Computed values

crystal, system, functional, remark, log10 of the relative uptake rate on Ru(0001) versus HfO₂ at 150 °C, log10 of the relative uptake rate on Ru(0001) versus HfO₂ at 250 °C, log10 of the relative uptake rate on Ru(0001) versus HfO₂ at 350 °C
bare Ru(0001) vs. a-HfO₂ (6.7 OH/nm²), "initial uptake of (cyclopentadienyl)tris(dimethylamido)hafnium after the inhibitor 3-hexyne (100 Pa; a full layer wherever it stays), precursor at 10 Pa", transition-state theory on r2SCAN+rVV10 (no better than guessing on published processes), "this method missed its lab check on sticking probabilities; first steps on ideal surfaces, not a film's selectivity; one patch of a glass that a learned potential made; this approach missed its lab check on selectivity; uptake on Ru(0001) is rough", -21.4, -19.4, -18.0